Computed values

According to r²SCAN, ScTe4 (space group P4/mcc) has a shear modulus (Hill average) of 18.13 GPa, a Young's modulus (Hill average) of 43.94 GPa, an elastic constant C11 of 67.15 GPa, an elastic constant C12 of 21.34 GPa, an elastic constant C13 of 2.05 GPa and an elastic constant C33 of 50.48 GPa.
At the vdW-DF-C09 level, Ir3CuAl4 (space group I4/mmm) (I4/mmm order with 42% unlike pairs) (remark: doubtful: it includes the strain energy of another functional's geometry) shows an energy relative to the P4/mmm order of 4.935 meV/atom.
At the MACE-MPA-0 (machine-learned potential) level, Mg6Rh8ZnCd (space group Cmmm) shows a volume of 15 Å³ per atom.
According to DFT-LDA, V2Cr2Al5 (space group Immm) (+1% biaxial strain in the (001) plane) has a calculated band gap of 0.0 eV.
According to HSE06+D3, Sb2AsS2 (space group C2/m) (+4.5% biaxial strain in the (100) plane) has a calculated band gap of 0.9 eV.
According to r²SCAN, ordered Ba0.75Sr0.25Mg (space group P4/mmm) has a lattice constant a of 4.370 Å, a lattice constant c of 16.97 Å, a density of 3.058 g/cm³, a mean distance to the nearest neighbour of 3.722 Å, a shortest distance from Ba to its first shell of neighbours of 3.775 Å and a longest distance from Ba to its first shell of neighbours of 4.370 Å.
According to AM05, Pd5ZnAl2 (space group Cmmm) has a calculated band gap of 0.0 eV.
At the r²SCAN+D3(BJ) level, PdCu2Li2 (space group R-3m) shows a volume of 12 Å³ per atom.
According to GGA-PBEsol, W4Ni (space group I4/m) (-1% biaxial strain in the (001) plane) has a density of states within about 0.2 eV of the Fermi level of 0.858 states/eV per atom, an energy relative to the unstrained cell of 2.714 meV/atom and a mean in-plane stress, positive in tension of -3.056 GPa.
At the r²SCAN+D3(BJ) level, TeCl (space group P-1) shows a volume of 29 Å³ per atom.
At the GGA-PBEsol level, CrAu2 (space group I4/mmm) shows a volume of 16 Å³ per atom.
At the HSE06+D3(BJ) level, Zn2In2S2Se3 (space group P-3m1) shows a volume of 22 Å³ per atom.